Simulation summary

According to r2SCAN+rVV10, PdPuCl6 in #12 has a distance to the next valence band of its spin of 0.09 eV. At the r²SCAN level, CaAl2Si2 in P63/mmc shows a field gradient Vzz (Ca) of -1.05 ×10²¹ V/m², a field gradient's asymmetry (Ca) of 0.00, a quadrupole coupling size (Ca) of 1.04 MHz, a highest NQR line (Ca) of 0.223 MHz, a field gradient Vzz (Al) of 0.20 ×10²¹ V/m² and a field gradient's asymmetry (Al) of 0.00. According to r2SCAN+rVV10, C20H18N2O8 in #2 has a nearest neighbours (H–O) of 1.04 Å, a nearest neighbours (C–H) of 1.08 Å, a nearest neighbours (H–N) of 1.09 Å, a nearest neighbours (C–O) of 1.22 Å and a nearest neighbours (C–N) of 1.34 Å. At the r²SCAN level, Mg2WB6 in P6/mmm shows a mean Bader charge (Mg) of 1.69 e, a mean Bader charge (W) of 1.10 e and a mean Bader charge (B) of -0.75 e. At the r²SCAN level, ScFe4Al8 in #139 shows an electrons per atom (filled shells, Sc 3d) of 2.0, a band centre from the Fermi level (filled shells, Sc 3d) of -1.94 eV, an electrons per atom (filled shells, Fe 3d) of 6.9, a band centre from the Fermi level (filled shells, Fe 3d) of -2.30 eV, an electrons per atom (filled shells, Al 3p) of 2.3 and a band centre from the Fermi level (filled shells, Al 3p) of -3.89 eV. According to r²SCAN, BaNdGaO4 in P212121 has a mean Bader basin volume (Ba) of 22.8 Å³, a mean Bader basin volume (Nd) of 16.1 Å³, a mean Bader basin volume (Ga) of 8.4 Å³ and a mean Bader basin volume (O) of 14.1 Å³. According to HSE, ZrTiIr2Sb2 in #6 has a computed least direct gap of 1.85 eV, a computed band gap with spin-orbit coupling of 1.66 eV and a computed least direct gap with spin-orbit coupling of 1.72 eV. At the r²SCAN level, Pb2Cu(BO3)2 in P21/c shows an elastic constant (C44) of 39.1 GPa, an elastic constant (C55) of 24.3 GPa, an elastic constant (C66) of 26.2 GPa, an elastic constant (C15) of 2.4 GPa, an elastic constant (C25) of 3.2 GPa and an elastic constant (C35) of 7.6 GPa. According to r2SCAN+rVV10, CsLiTe2 in #122 has a unscreened plasma energy of free electrons of 3.08 eV, a least unscreened plasma energy over polarisations of 0.05 eV, a lowest plasmon of 1.82 eV, a width of clear window above plasmon of 0.17 eV, a sunlight absorbed by an opaque piece of 62 % and a daylight through a 10 nm film of 84 %. According to r²SCAN, Ti2Rh2Cu2InAl in #115 has a states at the Fermi level of 0.75 per eV per atom. According to r2SCAN+rVV10, KAg2Br4 in C2/c has a nearest neighbours (Ag–Br) of 2.60 Å and a nearest neighbours (K–Br) of 3.23 Å. At the r2SCAN+U level, Mg3Ni3PtO8 in #166 shows a bulk modulus of 161 GPa. At the r2SCAN+rVV10 level, In4Sn2Bi5 in C2/m shows a resistivity times mean free path along worst axis of 21.3 ×10⁻¹⁶ Ω m². At the HSE level, C24H32O5 in #1 shows a computed least direct gap of 4.58 eV and a computed band gap with spin-orbit coupling of 4.58 eV. According to r²SCAN, L21 YbAu2In has a states at the Fermi level of 0.69 per eV per atom. At the r2SCAN+rVV10 level, TlTaS4 in #15 shows an electron mass (along c) of 0.74 m_e, an electron mass (along b) of 1.8 m_e and an electron mass (along a) of 3.7 m_e. At the r2SCAN+rVV10 level, Y3Sb2Se in #71 shows a states at Fermi level with spin-orbit coupling of 0.28 per eV per atom. According to r²SCAN, La4Sn2O in #11 has a net spin moment (with spin-orbit coupling) of 1.83 μB per formula unit. According to r2SCAN+rVV10, Rb2ZnTiS4 in Fddd has an elastic constant (C11) of 78.9 GPa, an elastic constant (C12) of 12.5 GPa, an elastic constant (C13) of 10.2 GPa, an elastic constant (C22) of 28.3 GPa, an elastic constant (C23) of 11.6 GPa and an elastic constant (C33) of 32.7 GPa. According to r²SCAN, ZrPtSn in P63mc has an interband onset of 0.61 eV, a sunlight absorbed by an opaque piece of 50 %, a daylight through a 10 nm film of 17 %, a width of hyperbolic range of 0.00 eV and a mean interband ε2 from 800 to 2500 nm of 14. At the r2SCAN+U level, Mg30NiTiO32 in #123 shows a formation energy of -2.97 eV per atom. According to r²SCAN, C13H14N4O5 in #2 has a r2SCAN gap without the coupling of 2.21 eV. According to r²SCAN, Ag4In3Sn2 in C2/m has an elastic constant (C46) of -1.7 GPa. At the r²SCAN level, cubic perovskite barium metagermanate shows an electrons per atom (filled shells, O 2p) of 5.2 and a band centre from the Fermi level (filled shells, O 2p) of -2.05 eV. According to r²SCAN, Bi2PuO4Te in #123 has a nearest neighbours (Bi–O) of 2.31 Å, a nearest neighbours (Pu–O) of 2.38 Å and a nearest neighbours (Bi–Te) of 3.44 Å. According to r2SCAN+SOC, Ba3SeO6 in #148 has a valence spin splitting of 0.00 meV, a valence spin splitting coefficient α of 0.00 eV Å, a conduction spin splitting of 0.00 meV and a conduction spin splitting coefficient α of 0.00 eV Å. At the r²SCAN level, PrCoGe in #129 (remark: 4f moments left out) shows a log moment slope with log volume of 1.04 and a hydrostatic bulk modulus of 71.7 GPa. According to r²SCAN, Li2Ag2MgF6 in #12 has an electrons per atom (filled shells, Ag 4d) of 9.9, a band centre from the valence band top (filled shells, Ag 4d) of -0.99 eV, an electrons per atom (filled shells, F 2p) of 5.8 and a band centre from the valence band top (filled shells, F 2p) of -3.33 eV. At the r²SCAN level, Y3Co7Cu2 in #166 shows a volume of 14.8 Å³ per atom. At the r²SCAN level, La2NiGa7 in #115 shows a mean Bader charge (La) of 1.45 e, a mean Bader charge (Ni) of -0.54 e and a mean Bader charge (Ga) of -0.34 e. At the r²SCAN level, Nb3Cr3C in #227 shows a field gradient Vzz (Nb) of -7.15 ×10²¹ V/m², a field gradient's asymmetry (Nb) of 0.48, a quadrupole coupling size (Nb) of 55.4 MHz, a highest NQR line (Nb) of 9.05 MHz and a field gradient Vzz (C) of -0.01 ×10²¹ V/m². At the r2SCAN+rVV10 level, Pt2SnTe3 in #164 shows a computed band gap with spin-orbit coupling of 0.00 eV.